We ran DFT-PBE on orthorhombic Cr1 N2 W1 (No. 25) (uniaxial strain ∥ [010]: +2%, transverse dimensions constant) and found that its mean density of states in a window of roughly ±0.2 eV centred on E_F is 0.678 states/eV per atom, its average electron speed at the Fermi level is 3.172 10⁵ m/s, its energy difference ΔE with respect to the unstrained lattice is 7.622 meV/atom and its longitudinal stress in uniaxial tension (+) or compression (−) is 12.59 GPa.
When Ta3VC4 (Pmmm) is calculated with revTPSS, the mean density of states in a window of roughly ±0.2 eV centred on E_F is 0.386 states/eV per atom.
We ran PBE+D3(BJ) on VPtTe4 (P2/m) (+2% biaxial strain in the (001) plane) and found that its mean density of states in a window of roughly ±0.2 eV centred on E_F is 0.648 states/eV per atom, its spin polarization around the Fermi energy is 50.35 %, its largest atomic spin magnetic moment is 1.590 μB, its energy difference ΔE with respect to the unstrained lattice is 3.675 meV/atom and its average in-plane normal stress (+ tensile, − compressive) is 1.054 GPa.
When orthorhombic Ag2 Au1 Ru1 (No. 25) is calculated with optB88-vdW, the mean density of states in a window of roughly ±0.2 eV centred on E_F is 0.774 states/eV per atom and the average electron speed at the Fermi level is 3.437 10⁵ m/s.
When hexagonal Co6 Ta1 W1 (No. 187) (uniaxial strain ε = -3% along [0001]) is calculated with MS2, the mean density of states in a window of roughly ±0.2 eV centred on E_F is 0.812 states/eV per atom.
When tetragonal Co3 Mn3 Pt2 (No. 99) ((001) biaxial strain, ε = -1%) is calculated with DFT (LDA) (remark: not the ground state), the mean density of states in a window of roughly ±0.2 eV centred on E_F is 1.258 states/eV per atom, the spin polarization around the Fermi energy is -23.03 % and the largest atomic spin magnetic moment is 3.305 μB.
We ran PW91 on hexagonal Au2 In1 (No. 194) and found that its mean density of states in a window of roughly ±0.2 eV centred on E_F is 0.280 states/eV per atom.
When rhombohedral C1 Ge1 Si6 (No. 146) ((0001) biaxial strain, ε = -1%) is calculated with DFT-PBE, the mean density of states in a window of roughly ±0.2 eV centred on E_F is 0.144 states/eV per atom, the energy difference ΔE with respect to the unstrained lattice is 1.944 meV/atom and the average in-plane normal stress (+ tensile, − compressive) is -1.880 GPa.
When monoclinic S2 Se2 Ti1 W1 (No. 8) is calculated with PBE+D3(BJ), the mean density of states in a window of roughly ±0.2 eV centred on E_F is 0.440 states/eV per atom.
We ran revPBE on Nb2TiC3 (P-3m1) and found that its mean density of states in a window of roughly ±0.2 eV centred on E_F is 0.343 states/eV per atom.
When rhombohedral C4 Nb1 Ta2 W1 (No. 160) (shear strain of +3% between the [1-100] and [11-20] directions) is calculated with DFT-PBEsol, the mean density of states in a window of roughly ±0.2 eV centred on E_F is 0.347 states/eV per atom, the energy difference ΔE with respect to the unstrained lattice is 6.416 meV/atom and the shearing stress (τ) is 6.399 GPa.
We ran DFT-PBEsol on tetragonal Al3 In1 (No. 139) ((001) biaxial strain, ε = -2%) and found that its mean density of states in a window of roughly ±0.2 eV centred on E_F is 0.431 states/eV per atom.
When rhombohedral Pb1 Sn1 (No. 166) ((10-10) biaxial strain, ε = +3%) is calculated with PW91, the mean density of states in a window of roughly ±0.2 eV centred on E_F is 0.556 states/eV per atom and the average electron speed at the Fermi level is 12.26 10⁵ m/s.
We ran DFT-PBE on rhombohedral C1 Ge1 S1 Sn1 (No. 160) (under an applied pressure of 4 GPa) and found that its mean density of states in a window of roughly ±0.2 eV centred on E_F is 0.257 states/eV per atom.
We ran DFT-PBE on S-phase MgCuAl2 (shear strain of +1.5% between the [100] and [010] directions) and found that its mean density of states in a window of roughly ±0.2 eV centred on E_F is 0.275 states/eV per atom, its energy difference ΔE with respect to the unstrained lattice is 0.421 meV/atom and its shearing stress (τ) is 0.518 GPa.
We ran WC on B2 titanium aluminide (No. 221) and found that its mean density of states in a window of roughly ±0.2 eV centred on E_F is 1.207 states/eV per atom and its average electron speed at the Fermi level is 2.573 10⁵ m/s.